DFT results

## Ga2SSe2 (space group Cm)
optPBE-vdW results
harmonic mean of the directional hole effective masses: 0.837 m0

## ordered W0.6Mo0.4SSe (space group Cm)
MACE-MPA-0+D3(BJ) (machine-learned potential) results
remark: without LO-TO splitting
highest phonon wavenumber at q = 0 (without LO–TO splitting): 424 cm⁻¹

## CoFe3 (space group P4/nmm)
SevenNet-l3i5 (machine-learned potential) results
lowest optical phonon frequency at Γ (imaginary shown as negative): 100.2 cm⁻¹

## Ni2LiIO6 (space group R3), neutral point defect V_Ni (site 1 of 2), 40-atom supercell, elemental reference states
DFT (PBEsol) results
energy of formation: 1.94 eV

## Pb2SrCs2Se4 (space group C2/m)
DFT (PBEsol) results
harmonic mean of the directional hole effective masses: 0.952 m0
polycrystalline shear modulus in the Voigt-Reuss-Hill approximation: 9.53 GPa
E_VRH: 24.59 GPa
Poisson's ratio (Hill): 0.291
longitudinal acoustic velocity (polycrystalline average): 2.388 km/s

## NbNi2Sn (space group Fm-3m), neutral Ni vacancy, 32-atom cell
AM05 results
density of states within about 0.4 eV of the Fermi energy: 0.737 states/eV per atom

## Ni8PtFe3 (space group P2/m), neutral point defect Pt_Ni (site 5 of 5), cell size N_atoms = 24
DFT (LDA) results
density of states within about 0.4 eV of the Fermi energy: 0.944 states/eV per atom
spin polarisation in the vicinity of the Fermi level: -56.13 %
net magnetic moment of the simulation cell (spin only): 27.5 μB
highest spin magnetic moment among all atomic sites: 2.863 μB

## ordered W0.5Mo0.5Se2 (space group P-6m2), point defect Ga_W, 1/4 substitution
hybrid DFT (HSE06) results
remark: doubtful
net magnetic moment of the simulation cell (spin only): 1 μB

## In4SbTe3(100) (space group I4/mmm), 6.1 Å thick film
SOGGA results
remark: doubtful: it includes the strain energy of another functional's geometry
surface energy per unit area: 0.25 J/m^2

## NbSc2NaN4 (space group Fmm2)
hybrid DFT (HSE06) results
electron band mass: 1.55 m0

## Zr6FeSi2 (space group P31m)
hybrid DFT (HSE06) results
density of states within about 0.4 eV of the Fermi energy: 0.787 states/eV per atom

## Zn3Au2Y3, thin (010)-oriented layer, film thickness ~10 Å, plane indexed on the ordered lattice, Gd replacing the outermost Y atoms
DFT (PBEsol) results
net magnetic moment μ: 0.94 Bohr magnetons per atom

## AlAgLiSrSe4 (space group C2)
TASK results
density of states within about 0.4 eV of the Fermi energy: 0.321 states/eV per atom

## Ba3SiO5 (space group P-43m), point defect Sb_Si, 1/4 substitution
r²SCAN+D4 results
substitution energy: 7.08 eV

## Co2Zr3Mg(110) (space group P4/mmm), 6.5 Å thick film
DFT (r2SCAN) results
net magnetic moment μ: 0.18 Bohr magnetons per atom

## CoMnO4 (space group C2/m)
optB86b-vdW results
remark: doubtful
density of states within about 0.2 eV of the Fermi energy: 0.459 states/eV per atom
spin polarisation in the vicinity of the Fermi level: 93.25 %
highest spin magnetic moment among all atomic sites: 2.636 μB